Task: estimate the DFT-HSE06 result for BiAsSe3 in P21/m.
Answer: electron band mass 0.17 m₀

Task: estimate the DFT-HSE06 result for rhombohedral lithium lutetium iron oxide LiLu2FeO6 in No. 148 (moments aligned in the same direction).
Answer: net magnetic moment μ 0.30 Bohr magnetons per atom